{"formula": "intermetallic Ti3W5", "sg": "C2/m, no. 12", "case": "neutral V_W center (next to 2 Ti and 6 W), 24 atoms/cell", "xc": "DFT (r2SCAN)", "density of states within about 0.4 eV of the Fermi level [states/eV per atom]": 0.970}
{"formula": "lanthanum nickel silicide (La2Ni3Si2)", "sg": "C2/m, no. 12", "case": "(110)-oriented surface, 10.4 Å thick", "xc": "PET-OMat-S (machine-learned potential)", "surface energy [J/m²]": 1.18}
{"formula": "niobium vanadium selenide (Nb2VSe4)", "sg": "C2/m, no. 12", "case": "(010)-oriented surface, 3.4 Å thick", "xc": "PBEsol+DMFT", "remark": "not the ground state", "largest lasting moment of a d shell in the paramagnet [μB]": 2.860, "largest instantaneous moment of a d shell [μB]": 3.110}
{"formula": "lanthanum zinc silicide (LaZnSi)", "sg": "F222, no. 22", "xc": "MACE-MPA-0 (machine-learned potential)", "elastic constant C44 [GPa]": 54.61, "Poisson's ratio (Hill average)": 0.206, "longitudinal speed of sound in a polycrystal [km/s]": 4.892, "transverse speed of sound in a polycrystal [km/s]": 2.976, "elastic Debye temperature [K]": 347.1}
{"formula": "InGa5N5Sb", "sg": "P3m1", "case": "neutral Ga vacancy (site 3 of 5), 36-atom cell", "xc": "DFT (r2SCAN)", "density of states within about 0.4 eV of the Fermi level [states/eV per atom]": 0.294}
{"formula": "Zn6S5Se", "sg": "P31m, no. 157", "xc": "r²SCAN+SOC", "theoretical smallest direct gap [eV]": 2.467}
{"formula": "La3Pd2CuAl3", "sg": "P-62m", "case": "(10-10) surface, 18.8 Å film", "xc": "DFT (r2SCAN)", "mean distance to the nearest neighbour [Å]": 2.805, "distance between the film's outermost nuclei [Å]": 17.79, "shortest distance between two atoms [Å]": 2.621}
{"formula": "HfSnS4", "sg": "Imma", "xc": "DFT-PBEsol", "formation energy [eV per atom]": -0.95}
{"formula": "tantalum niobium vanadium carbide (Ta3Nb2VC6)", "sg": "C2/m, no. 12", "xc": "hybrid DFT (HSE06)", "density of states within about 0.4 eV of the Fermi level [states/eV per atom]": 0.316}
{"formula": "intermetallic AuAg14Zn", "sg": "Amm2, no. 38", "case": "neutral H_i center, 32 atoms/cell", "xc": "DFT (r2SCAN)", "density of states within about 0.4 eV of the Fermi level [states/eV per atom]": 0.242}
{"formula": "calcium magnesium platinum phosphide (Ca2MgPt7P3)", "sg": "I-4m2, no. 119", "case": "neutral V_P center (4-fold site), 26 atoms/cell", "xc": "DFT (r2SCAN)", "density of states within about 0.4 eV of the Fermi level [states/eV per atom]": 0.324}
{"formula": "potassium sodium yttrium chloride (KNa2YCl6)", "sg": "R3, no. 146", "case": "neutral V_Cl center (site 1 of 2), 30 atoms/cell", "xc": "sX-LDA", "theoretical widest gap near the Fermi level [eV]": 4.500, "theoretical gap between filled and empty levels [eV]": 0.774, "net spin moment of the cell [μB]": 1, "largest spin moment on one atom [μB]": 0.231}
{"formula": "intermetallic V2Cr2Al5", "sg": "Immm, no. 71", "xc": "DFT-PBEsol", "mean distance from Cr to its 12 nearest neighbours [Å]": 2.668}
{"formula": "zirconium silicide (Zr5Si4)", "sg": "P63/mcm, no. 193", "case": "neutral V_Si center (8-fold site), Si-rich environment, 36 atoms per supercell", "xc": "DFT (LDA)", "remark": "doubtful: it includes the strain energy of another functional's geometry", "formation energy [eV]": 1.61}
{"formula": "ruthenium iridium silicide (Ru2IrSi3)", "sg": "P4/mmm, no. 123", "case": "(110)-oriented surface, 10.4 Å thick", "xc": "DFT (r2SCAN)", "density of states within about 0.2 eV of the Fermi level [states/eV per atom]": 0.277}
{"formula": "intermetallic Zr4NbZn5", "sg": "P4/mmm, no. 123", "case": "neutral V_Zn center (site 3 of 3), 40-site supercell, all Δμ = 0 relative to the elemental phases", "xc": "vdW-DF2", "remark": "doubtful: it includes the strain energy of another functional's geometry", "formation energy [eV]": 1.07}
{"formula": "Sc2Pt3CuSi4", "sg": "P-4m2", "case": "neutral Pt vacancy (12-fold site), 40-atom cell", "xc": "DFT-PBEsol", "density of states within about 0.4 eV of the Fermi level [states/eV per atom]": 0.450}
{"formula": "ordered Ge1.5Si0.5C", "sg": "P1, no. 1", "xc": "DFT-PBEsol", "volume [Å³ per atom]": 14.6}
{"formula": "Cd3SeTe2", "sg": "P2", "case": "neutral Te vacancy (site 3 of 3), 24-atom cell", "xc": "r²SCAN-L", "theoretical widest gap near the Fermi level [eV]": 1.190, "theoretical gap between filled and empty levels [eV]": 1.190}
{"formula": "bismuth telluride (Bi2Te3)", "case": "neutral V_Te center (site 3 of 3) in a sheet, 30 atoms/cell", "xc": "r²SCAN+D3(BJ)", "theoretical widest gap near the Fermi level [eV]": 0.844, "theoretical gap between filled and empty levels [eV]": 0.844}
{"formula": "Pb3SnGeSi", "sg": "Cm, no. 8", "xc": "DFT (r2SCAN)", "density of states within about 0.4 eV of the Fermi level [states/eV per atom]": 0.168, "energy of mixing from SnGe4Si and SnPb4Si in the Cm structure [meV/atom]": 28.27}
{"formula": "Cs2BaCd2Se4", "sg": "C2/m", "case": "Cl substituting for Se (3-fold site), 1 in 12", "xc": "GW (G₀W₀@r²SCAN)", "remark": "doubtful", "theoretical widest gap near the Fermi level [eV]": 1.020}
{"formula": "titanium tantalum selenide (TiTa2Se4)", "sg": "C2/m, no. 12", "case": "(110)-oriented surface, 13.1 Å thick", "xc": "hybrid DFT (HSE06)", "remark": "doubtful", "electron affinity [eV]": 4.18}
{"formula": "ordered W0.2Mo0.8Ge2", "sg": "Fmmm, no. 69", "case": "(001)-oriented surface, 11.7 Å thick", "xc": "HSEsol", "density of states within about 0.2 eV of the Fermi level [states/eV per atom]": 0.491}